Calculated properties

- ZrAl (No. 63), ideal stoichiometry: r2SCAN + transition-state theory with r2SCAN vibrations (remark: this method missed its lab check on diffusion in compounds; a lower path may exist) Arrhenius activation energy at 300 °C of the net-transport (not tracer) diffusivity of Zr (along b) 4.90 eV, log10 of the net-transport (not tracer) diffusivity of Zr in cm²/s at 100 °C (along b) -66.3, log10 of the net-transport (not tracer) diffusivity of Zr in cm²/s at 300 °C (along b) -43.2, log10 of the net-transport (not tracer) diffusivity of Zr in cm²/s at 400 °C (along b) -36.8, prefactor of the net-transport (not tracer) diffusivity of Zr (along b) 0.8 cm²/s, activation volume of the net-transport (not tracer) diffusivity of Zr (along b) 0.13 atomic volumes